Computed values

1. ordered ErGa<sub>0.5</sub>Al<sub>1.5</sub> (R-3m): DFT (r2SCAN) E<sub>form</sub> -0.60 eV atom⁻¹
2. Sc<sub>5</sub>S<sub>7</sub> (C2/m): DFT (r2SCAN) E<sub>form</sub> -2.16 eV atom⁻¹
3. Ni<sub>6</sub>NbSc (P6<sub>3</sub>/mmc): MS2 E<sub>form</sub> -0.34 eV atom⁻¹
4. GaV<sub>3</sub>N (Cmcm): DFT (r2SCAN) E<sub>form</sub> -0.77 eV atom⁻¹
5. Na2ZnI4 (Pnma): r2SCAN+rVV10 E<sub>form</sub> -1.12 eV atom⁻¹
6. Mn<sub>2</sub>ZnF<sub>6</sub> (P4<sub>2</sub>/mnm): r2SCAN+U E<sub>form</sub> -2.83 eV atom⁻¹
7. In<sub>2</sub>CuLi<sub>2</sub> (R-3m): DFT (r2SCAN) E<sub>form</sub> -0.24 eV atom⁻¹
8. tetragonal MoO<sub>2</sub>: r2SCAN+U E<sub>form</sub> -2.05 eV atom⁻¹ [expt.: formation enthalpy = -130 kcal/mol (tetragonal, TiO2 type, 298 K)]
9. Sn<sub>3</sub>CuK (I4mm): DFT (r2SCAN) E<sub>form</sub> -0.14 eV atom⁻¹
10. Sn<sub>2</sub>NiSr (Cmcm): r2SCAN+rVV10 E<sub>form</sub> -0.55 eV atom⁻¹
11. AlAc<sub>3</sub>Se<sub>6</sub> (Cmc2<sub>1</sub>): r2SCAN+rVV10 E<sub>form</sub> -2.04 eV atom⁻¹
12. Ni<sub>3</sub>ScSi<sub>2</sub> (C2/m): DFT (r2SCAN) E<sub>form</sub> -0.76 eV atom⁻¹
13. In<sub>2</sub>BiAsS<sub>6</sub> (Cm): r2SCAN+rVV10 E<sub>form</sub> -0.50 eV atom⁻¹
14. BaYCuTe3 (Cmcm): r2SCAN+rVV10 E<sub>form</sub> -1.48 eV atom⁻¹
15. Al<sub>5</sub>U (Cmmm): DFT (r2SCAN) E<sub>form</sub> -0.12 eV atom⁻¹
16. Sn<sub>2</sub>Li<sub>5</sub> (R-3m): DFT (r2SCAN) E<sub>form</sub> -0.44 eV atom⁻¹ [expt.: formation enthalpy = -282 kJ/mol (δ)]
17. CdAg<sub>2</sub>SiSe<sub>2</sub>S<sub>2</sub> (C2): r2SCAN+rVV10 E<sub>form</sub> -0.48 eV atom⁻¹
18. MoLuO<sub>3</sub> (Pnma): r2SCAN+U E<sub>form</sub> -2.92 eV atom⁻¹
19. Ba2Mg5Pb3 (P-4m2): DFT (r2SCAN) E<sub>form</sub> -0.42 eV atom⁻¹
20. Nb<sub>2</sub>Mn<sub>2</sub>Zn<sub>2</sub>O<sub>9</sub> (P-3c1): DFT (r2SCAN) E<sub>form</sub> -2.33 eV atom⁻¹
21. InCuLa (P-62m): DFT (r2SCAN) E<sub>form</sub> -0.46 eV atom⁻¹
22. Be<sub>16</sub>Si<sub>16</sub>BiAs<sub>31</sub> (C2): r2SCANh E<sub>form</sub> -0.29 eV atom⁻¹
23. Sc4Sn2N (I4/mmm): DFT (r2SCAN) E<sub>form</sub> -1.15 eV atom⁻¹
24. Cu2BeSiTe4 (I-42m): r2SCAN+rVV10 E<sub>form</sub> -0.17 eV atom⁻¹